Simulation summary

r²SCAN gives MoP in I41md an intrinsic resistivity at 300 K of 28.4 micro-ohm cm.

PBEsol gives L12 Pd₃Ag an intrinsic resistivity at 300 K of 5.2 micro-ohm cm.

r²SCAN gives SrAgNiZn in R3m, no. 160 (remark: doubtful) an intrinsic resistivity at 300 K of 21.9 micro-ohm cm.

r²SCAN gives TiNbMoSi in P4mm, no. 99 (keeping the TiNbMoGa lattice) an intrinsic resistivity at 300 K of 42.8 micro-ohm cm.

PBEsol gives ordered Ba₀.₅Sr₀.₅ in Pmmn, no. 59 (remark: doubtful) an intrinsic resistivity at 300 K of 112.6 micro-ohm cm.

PBEsol predicts that TaNb₂Ga in P4/mmm, no. 123 has an intrinsic resistivity at 300 K of 21.2 micro-ohm cm.

PBEsol gives WMoIrPt in Pmmm, no. 47 an intrinsic resistivity at 300 K of 12.8 micro-ohm cm.

PBEsol gives HfNbSi in Ima2, no. 46 (keeping the HfWSi lattice) an intrinsic resistivity at 300 K of 24.1 micro-ohm cm.

r²SCAN predicts that YLaIrZn in F4̄3m, no. 216 has an intrinsic resistivity at 300 K of 26.9 micro-ohm cm.

PBEsol predicts that Y₂Ir₂Zn in Immm, no. 71 has an intrinsic resistivity at 300 K of 27.2 micro-ohm cm.

r²SCAN predicts that Ag₅Sn in R32, no. 155 has an intrinsic resistivity at 300 K of 10.8 micro-ohm cm.

PBEsol predicts that Hf3Cu in P4/mmm has an intrinsic resistivity at 300 K of 40.5 micro-ohm cm.

r²SCAN gives CaYAu₂Ga₄ in Amm2, no. 38 an intrinsic resistivity at 300 K of 23.4 micro-ohm cm.

PBEsol predicts that Sc₃Rh₂Ag in P4/mmm, no. 123 has an intrinsic resistivity at 300 K of 13.0 micro-ohm cm.

PBEsol predicts that InZnGaAl₂ in I4mm, no. 107 has an intrinsic resistivity at 300 K of 13.5 micro-ohm cm.

PBEsol gives ScPd2Cu in I4/mmm an intrinsic resistivity at 300 K of 7.3 micro-ohm cm.

PBEsol gives VTaC in P2₁/m, no. 11 (keeping the TiTaC lattice) an intrinsic resistivity at 300 K of 35.5 micro-ohm cm.

r²SCAN gives YPdZn in Cmcm an intrinsic resistivity at 300 K of 19.2 micro-ohm cm.

r²SCAN gives Mg₆InSn in P4/mmm, no. 123 an intrinsic resistivity at 300 K of 7.9 micro-ohm cm.

r²SCAN gives Mg₂Y₃Zn in P3̄m1, no. 164 an intrinsic resistivity at 300 K of 52.4 micro-ohm cm.

PBEsol gives Mg₂Y₃Sn in P3̄m1, no. 164 an intrinsic resistivity at 300 K of 52.9 micro-ohm cm.

PBEsol predicts that SrAuAl₃ in I4mm, no. 107 has an intrinsic resistivity at 300 K of 13.1 micro-ohm cm.

r²SCAN gives HfTiCN in R3m, no. 160 an intrinsic resistivity at 300 K of 14.6 micro-ohm cm.

r²SCAN gives CaPdGa₂Si in Imm2, no. 44 an intrinsic resistivity at 300 K of 16.5 micro-ohm cm.

PBEsol predicts that Cd₂Y in Fd3̄m, no. 227 (keeping the Mg₂Y lattice) has an intrinsic resistivity at 300 K of 64.3 micro-ohm cm.

PBEsol gives Ta₂TiGeSi₅ in C2, no. 5 an intrinsic resistivity at 300 K of 14.2 micro-ohm cm.

r²SCAN predicts that LaNiSi2 in R-3m has an intrinsic resistivity at 300 K of 19.4 micro-ohm cm.

PBEsol gives CaHfNbIr2 in I-4m2 (on the lattice of CaTiNbIr2) an intrinsic resistivity at 300 K of 25.6 micro-ohm cm.

r²SCAN predicts that TiMoInC in P6₃mc, no. 186 has an intrinsic resistivity at 300 K of 29.3 micro-ohm cm.

PBEsol predicts that CaRu₂Sb₂ in I4/mmm, no. 139 has an intrinsic resistivity at 300 K of 24.4 micro-ohm cm.

PBEsol gives Sc₃Cu₃SiGe₂ in P6̄2m, no. 189 (remark: doubtful) an intrinsic resistivity at 300 K of 32.5 micro-ohm cm.

r²SCAN gives ZrNb₂N₃ in R32, no. 155 an intrinsic resistivity at 300 K of 45.1 micro-ohm cm.